r²SCAN+rVV10 predicts that RhAu8 (space group I4/mmm) has a bulk modulus of 176 GPa. r²SCAN gives Pd15ReSe32 (space group P-1) a net moment of 0.03 μB per atom. r²SCAN gives the monoclinic Co19Si8B4(111) surface (space group C2, monoclinic) a surface energy of 2.36 J/m². r²SCAN gives a neutral vacant Cd site (Va_Cd) in orthorhombic ordered Cd0.75Zn0.25O (space group Pmn21, orthorhombic) (Cd-rich) a defect formation energy of 5.24 eV. r²SCAN gives the monoclinic YZrNi2(100) surface (space group P21/m, monoclinic) (no spin) a work function of 3.19 eV. r²SCAN+rVV10 predicts that cubic Ba4InI3 (space group Pm-3m, cubic) has a net moment of 0.00 μB per atom. r²SCAN+U predicts that Ca24Co5AlO36 (space group P-3) has a shear modulus of 66 GPa and a Young's modulus of 168 GPa. HSE06+D3 predicts that monoclinic Ag2Ga2Se3S (space group C2, monoclinic) has a calculated band gap of 1.75 eV.